- CoSi thermal ALD (Co(acac)2 → Si2H6) on Co/Si-terminated CoSi(100), doses: 10 Pa for 2 s then 100 Pa for 10 s, with 5 s purges, acac: acetylacetonate: a mean-field microkinetic model on r²SCAN+rVV10//rev-vdW-DF2 (worse than guessing on published processes) (remark: this model missed its lab check; growth from the precursor alone may be false; the model has no sink for the precursor's carbon, so any that stays limits growth; the precursor may be bound too weakly, as this method favours another spin; the slab's lower magnetic state isn't used; no growth of CoSi, with solid SiO2 favoured; that may be false, as this functional puts deposition too far uphill) net Co growth per cycle (100 °C) 0.00 atoms/nm², net Si growth per cycle (100 °C) 0.00 atoms/nm², net Co growth per cycle (200 °C) 0.00 atoms/nm², net Si growth per cycle (200 °C) 0.00 atoms/nm², net Co growth per cycle (300 °C) 0.00 atoms/nm², net Si growth per cycle (300 °C) 0.00 atoms/nm²